Calculated properties

At the CAM-B3LYP level, barium metatitanate [P21/m] shows a theoretical smallest direct gap of 8.967 eV. As measured, BaTiO3 (tetragonal, P4mm) has a smallest direct gap of 3.05 eV (single crystal, 298 K, from k^2 extrapolation, optical absorption edge). At the GW (G0W0 from HSE06) level, Ca2AgO6I [R3] (+3% uniaxial strain along [1-100]) shows a theoretical smallest direct gap of 4.018 eV.